| compound | case | theory | remark | result |
|---|---|---|---|---|
| the aqueous cleavage of the Si-Si bond of SiH2F-SiH3 (a cluster model of silicon) by OH⁻ | 3 further explicit waters, etchant at 1 mol/L, an alternative to the lowest path found, associative path | PBE0-D3(BJ)/SMD//B3LYP-D4 | this method missed its lab check; rough, as a constrained structure stands in for a saddle | Gibbs energy barrier at 25 °C (largest rise from the reactants or any minimum reached first) 39.5 kJ/mol |
| gas-phase reaction AlH2Cp → AlH + CpH | - | ωB97M(2)//PBE0-D3(BJ) | the same calculation in ωB97M-V missed its lab check | reaction enthalpy at 298 K 196.8 kJ/mol |